First-principles data

D022 Mn₃Ga, +3% uniaxial strain along [100] by PBEsol → lattice constant c 6.953 Å, density 8.050 g/cm³, mean distance to the nearest neighbour 2.501 Å, shortest distance from Mn to its first shell of neighbours 2.491 Å, longest distance from Mn to its first shell of neighbours 2.641 Å, mean transverse strain -1.315 %; vs observed: unstrained Mn3Ga (D0_22, I4/mmm): a = 3.91, c = 7.113 Å (polycrystal, annealed at 400 C, XRD Rietveld refinement); unstrained Mn3Ga (tetragonal, I4/mmm): density = 7184 kg/m³ (300 K, from X-ray cell)
matlockite-type BaFCl by r²SCAN (remark: doubtful) → lattice constant c 7.229 Å; vs observed: c = 7.225 Å (PbFCl type)
Hg (I4/mmm) by PBE → lattice constant c 3.776 Å, shortest distance from Hg to another atom 3.340 Å
SnOS (P4/nmm, no. 129) by PBE (remark: doubtful) → lattice constant c 7.924 Å
Al2NP (R-3m), +1.5% uniaxial strain along [1-100] by PBEsol → lattice constant c 16.57 Å, density 3.465 g/cm³, mean distance to the nearest neighbour 2.197 Å, shortest distance from N to its first shell of neighbours 2.122 Å, longest distance from N to its first shell of neighbours 2.221 Å, mean transverse strain -0.608 %
NbWS₂Se₂ (P6̄m2, no. 187), +3% uniaxial strain along [11-20] by PBE+D3(BJ) → lattice constant c 12.35 Å, density 7.085 g/cm³, mean distance to the nearest neighbour 2.491 Å, shortest distance from Nb to its first shell of neighbours 2.558 Å, longest distance from Nb to its first shell of neighbours 2.578 Å, mean transverse strain -0.624 %
GaH₂F (P4/mmm, no. 123) by PBE → lattice constant c 3.984 Å
h-BN, +0.8% uniaxial strain along [11-20] by rev-vdW-DF2 → lattice constant c 6.551 Å, density 2.292 g/cm³, mean distance to the nearest neighbour 1.449 Å, shortest distance from N to its first shell of neighbours 1.449 Å, longest distance from N to its first shell of neighbours 1.456 Å, mean transverse strain -0.068 %; vs observed: unstrained BN (hexagonal (layered), P63/mmc): a = 2.504, c = 6.661 Å; unstrained BN (hexagonal, P63/mmc): density = 2.28 g/cm³ (theoretical (X-ray) density)
Zn5S2Se3 (I-4m2), +1% biaxial strain in the (100) plane by PBE → lattice constant c 28.36 Å, density 4.637 g/cm³, mean distance to the nearest neighbour 2.425 Å, shortest distance from S to its first shell of neighbours 2.388 Å, longest distance from S to its first shell of neighbours 2.401 Å, strain normal to the (100) plane -0.669 %
Zr₃Se₅Te (P3m1, no. 156) by r2SCAN+D3(BJ) (remark: doubtful) → lattice constant c 18.84 Å
Cu2CdSnO4 (P-3m1), +1% biaxial strain in the (10-10) plane by PBEsol → lattice constant c 11.60 Å, density 6.009 g/cm³, mean distance to the nearest neighbour 1.905 Å, shortest distance from Cd to its first shell of neighbours 2.268 Å, longest distance from Cd to its first shell of neighbours 2.284 Å, strain normal to the (10-10) plane -1.207 %
CuCd2GaS4 (I-42m), -2.4% biaxial strain in the (100) plane by PBE → lattice constant c 11.12 Å, density 4.585 g/cm³, mean distance to the nearest neighbour 2.377 Å, shortest distance from S to its first shell of neighbours 2.323 Å, longest distance from S to its first shell of neighbours 2.536 Å, strain normal to the (100) plane 3.123 %